Crystal  Space group  Case  Theory  Remark  Result  experiment
tetragonal LaAg2Al2  I4/mmm  +3% [110] uniaxial strain  rev-vdW-DF2  -  DOS within ~0.2 eV of EF 0.548 states/eV per atom; E_strained − E_unstrained 3.706 meV/atom; longitudinal stress in uniaxial tension (+) or compression (−) 1.791 GPa  -
trigonal LaYCu2Si2  P-3m1  -  rev-vdW-DF2  -  DOS within ~0.2 eV of EF 0.389 states/eV per atom  -
tetragonal Sc2Zr2CoNiZn2  I4mm  under an applied pressure of 2 GPa  WC  doubtful: the average over energy may be far from the value at the Fermi level itself, and can even change the other way  DOS within ~0.2 eV of EF 0.828 states/eV per atom  -
L12 Fe3Ga  Pm-3m  sheared by +3% between the [001] and [110] axes  LDA  -  DOS within ~0.2 eV of EF 0.475 states/eV per atom; ⟨vF⟩ 2.906 10⁵ m/s; DOS spin polarization near EF -27.91 %; maximum spin magnetic moment on a single atom 2.355 Bohr magnetons; E_strained − E_unstrained 4.562 meV/atom; shearing stress 4.269 GPa  unstrained Fe3Ga (Fm-3m): ordered moment = 2.18 μB (for Fe, 298 K, site D)